Simulation summary

We ran r²SCAN on orthorhombic AgCuNi12Pd2 [Cmmm, #65] and found that its density is 9.687 g/cc, its average nearest-neighbor distance is 2.453 Å, its lattice constant a is 6.961 Å, its b lattice parameter is 10.39 Å, its lattice constant c is 5.157 Å and its mean bond length between the Pd site and its 12 nearest neighbours is 2.579 Å.